First-principles data

Q: What does GGA-PBEsol give for BaCaCdPAs [Cmc21]?
A: The elastic Debye temperature is 268.5 K.

Task: estimate the MACE-MPA-0 (machine-learned potential) result for Ca3MgS3O [Amm2].
Answer: elastic Debye temperature 430.0 K

Task: estimate the GGA-PBEsol result for SrZnGa3 [Fmm2].
Answer: elastic Debye temperature 284.6 K

Task: estimate the GGA-PBEsol result for Al2SnTe [I-42d].
Answer: elastic Debye temperature 252.0 K